DFT results

DFT (r2SCAN) predicts that an In atom (with a share of the trapped electrons; neighbours O at 2.14, 2.19, 2.19 and 2.36 Å; nearest metal Ga at 2.74 Å; 3.66 Å from the defect) at interstitial H (charge -1; as a hydroxyl; nearest metals In at 2.7 Å, In at 2.8 Å, In at 2.8 Å, Ga at 2.8 Å and Ga at 2.9 Å) in amorphous InGaZnO4 of low density (4.75 g/cm³) (remark: a learned potential made the glass; it may ionize in a larger cell; metals trap two of the electrons, and in HSE06 such forms are almost never as stable as charge +1; includes a lasting rearrangement of the glass) has a gain ΔNs in sphere-integrated s-state occupation, referenced to the same atom in the defect-free system of 0.10.